[DFT (LDA)] RhTeBr (P3m1, no. 156): bulk modulus B = 36 GPa
[AM05] Ca6W2N6O (R-3): mh* (harmonic average over directions) = 0.900 m_0
[DFT-r2SCAN] GaInNAs (Pm, no. 6): calculated density = 6.011 g/cc, mean nearest-neighbour (NN) spacing = 2.186 Å, lattice constant a = 6.567 Å, unit-cell parameter b = 3.683 Å, cell parameter along the c axis = 9.371 Å, conventional-cell β = 90.27 deg
[B1WC] GaAlSc2N4 (Pm, no. 6): calculated Eg (direct) = 3.758 eV
[PET-MAD-S 1.6 (machine-learned potential)] Ga3PtY4 (Imm2, no. 44), at p = 1 GPa: volume per atom = 23 Å3/atom
[PET-MAD-S 1.6+D3(BJ) (machine-learned potential)] AlB4N5 (I-4m2): ΔEf = -1.3 eV per atom
[DFT-r2SCAN] CrPt12Zn3 (P4/mmm): N(E) within ~0.4 eV of EF = 0.774 states/eV per atom, electron spin polarization in an energy window around EF = 13.61 %, maximum site-projected spin moment = 2.920 Bohr magnetons
[r2SCAN+rVV10] Pt3SnS8 (C2/m, no. 12): smallest first-neighbour distance of platinum = 2.391 Å, longest center-to-vertex distance in the Pt coordination polyhedron = 2.400 Å
[vdW-DF3-opt2] WSr2O4 (I4/mmm, no. 139), +3% equibiaxial strain in (100): volume per atom = 15 Å3/atom
[vdW-DF3-opt1] niobium tetrafluoride (I4/mmm, no. 139), +1% equibiaxial strain in (001): volume per atom = 13 Å3/atom
[r2SCAN+rVV10] WTe3 (Cmcm, no. 63), sheared by +1.8% between the [001] and [100] axes: mean nearest-neighbour (NN) spacing = 2.794 Å, smallest first-neighbour distance of tungsten = 2.760 Å, longest center-to-vertex distance in the W coordination polyhedron = 2.867 Å
[optB86b-vdW] Ti2Ag (Cmmm): magnetization M = 0.2 μB/atom